Calculated properties

Na2CdSTe (11-20) surface in P3m1, 11.4 Å film
functional: r2SCAN
surface energy σ: 0.39 J/m^2

NiAu5Cu6 (010) surface in Cmmm, 17.5 Å film
functional: HSE06
remark: doubtful: it includes the strain energy of another functional's geometry
surface energy σ: 1.15 J/m^2